Simulation summary

amorphous In-Ga-Zn-O (In:Ga:Zn = 1:4:1), O atom (bonded to 1 In and 2 Ga at 1.82 to 2.22 Å), defect-free quenched configuration #7 by HSE06 on r2SCAN geometries (remark: such values missed their lab check; a learned potential made the glass; the sign means little, as η is near 1) => electric quadrupole coupling constant C_Q of the O-17 nucleus 4.71 MHz
gaseous SbOCl, name: chlorooxoantimony by binary-encounter-Bethe (BEB) theory on G0W0 levels//ωB97X-D3(BJ) (remark: not checked against measurements) => E(σ_max) for electron-impact ionization 70 eV
rutile GeO₂ in P4₂/mnm, tetragonal, Hg_Ge, charge -1, spin 1/2, about D2h symmetry, nucleus: Ge with 6 O at 1.85 to 1.90 Å, 3.45 Å from the atom with the most spin, mean of 4 alike by r2SCAN on HSE06 geometries (remark: the isotropic part lacks core polarization) => ⁷³Ge Fermi contact hyperfine interaction 1.22 MHz, b(⁷³Ge) (hyperfine tensor with A∥ = a + 2b) -0.14 MHz
amorphous In-Ga oxide (In:Ga = 1:1), O atom (bonded to 3 In and 1 Ga; 3.52 Å from the defect) at an O vacancy holding one H (charge -1; as H on metal; the missing O was bonded to 2 In and 2 Ga; nearest metals Ga at 1.9 Å, In at 2.1 Å, In at 2.2 Å, Ga at 2.3 Å and Ga at 3.6 Å) by HSE06 on r2SCAN geometries (remark: such values missed their lab check; a learned potential made the glass; metals trap two of the electrons, and in HSE06 such forms are almost never as stable as charge +1) => electric quadrupole coupling constant C_Q of the O-17 nucleus -3.46 MHz